DFT-r2SCAN predicts that amorphous Si94B6 oxynitride with 94% N (remark: a learned potential made the glass) has a DC dielectric constant of 8.02.

a learned potential predicts that amorphous gallium-germanium-sulfur (14 at.% Ga, 40 at.% Ge and 46 at.% S) has a mass density of 3.728 g/cc, a number density of 41.92 atoms/nm³ and an average coordination of 3.186.

r2SCAN with HSE06's shift gives amorphous Ge32In16Se52 (remark: a learned potential made the glass; this method failed a lab check: Tauc gap, between like materials) a calculated Tauc gap of 0.969 eV.

r2SCAN with HSE06's shift gives amorphous Si52Al31B17 oxynitride with 52% N (remark: a learned potential made the glass) a calculated Tauc gap of 5.06 eV and a n (λ = 633 nm) of 1.811.

r2SCAN with HSE06's shift gives amorphous Ga30Ge15Se55 (remark: a learned potential made the glass; this method failed a lab check: Tauc gap, between like materials) a calculated Tauc gap of 1.45 eV.

r2SCAN with HSE06's shift gives a-Mg₁₄.₁Si₁₂.₁B₁₀.₉Al₃.₂O₅₉.₆ (remark: a learned potential made the glass) a calculated Tauc gap of 6.35 eV and a n (λ = 633 nm) of 1.563.

r2SCAN+rVV10 predicts that a-SiC₁.₈₃₃N₀.₅ (mass density 2.835 g cm⁻³) (remark: a learned potential made the glass) has a modulus of elasticity in tension of 277 GPa, a mean coordination number ⟨r⟩ of 3.54, an average distance between bonded atoms of 1.721 Å, a formation energy of 0.0938 eV/atom and a p of -0.21 GPa.

DFT-r2SCAN gives amorphous Si69Y31 oxynitride with 50% N (remark: a learned potential made the glass) a DC dielectric constant of 10.8.

r2SCAN+rVV10 predicts that a-Zn₂₂.₄Ge₁₂.₂Sn₆.₁O₅₉.₂ (remark: a learned potential made the glass) has a mass density of 5.326 g/cc, a modulus of elasticity in tension of 92.3 GPa, an average cation coordination of 4.60, an average distance between bonded atoms of 1.952 Å and a formation energy of -1.67 eV/atom.

r2SCAN+rVV10 predicts that a-Si₃₈.₈Al₃.₈O₅.₇N₅₁.₇ (remark: a learned potential made the glass) has a mass density of 3.025 g/cc, a modulus of elasticity in tension of 239 GPa, an average cation coordination of 4.04, an average distance between bonded atoms of 1.747 Å and a formation energy of -1.25 eV/atom.

DFT-r2SCAN gives a-Al₁₈.₉Si₁₀.₆Y₄.₅B₃.₈O₆₂.₁ (remark: a learned potential made the glass) a DC dielectric constant of 8.00.

r2SCAN+rVV10 predicts that a-C:H (30 at.% H, mass density 2.425 g cm⁻³) (remark: a learned potential made the glass) has a modulus of elasticity in tension of 358 GPa, a mean coordination number ⟨r⟩ of 3.50, an average distance between bonded atoms of 1.492 Å, a formation energy of 0.307 eV/atom and a p of 15 GPa.

r2SCAN with HSE06's shift predicts that amorphous germanium-tellurium-selenium (26 at.% Ge, 24 at.% Te and 50 at.% Se) (remark: a learned potential made the glass) has a n (λ = 1550 nm) of 2.819.

r2SCAN with HSE06's shift predicts that a-Si₂₂.₉Zr₅.₈Y₅.₅O₆₅.₈ (remark: a learned potential made the glass) has a calculated Tauc gap of 5.73 eV and a n (λ = 633 nm) of 1.694.

r2SCAN with HSE06's shift predicts that amorphous Ti45Ta30Zr25 oxide (remark: a learned potential made the glass) has a calculated Tauc gap of 4.31 eV and a n (λ = 633 nm) of 2.258.

DFT-r2SCAN gives a-Hf₂₈.₂Al₁₂.₁O₂₉.₈N₂₉.₈ (remark: a learned potential made the glass) a DC dielectric constant of 21.4.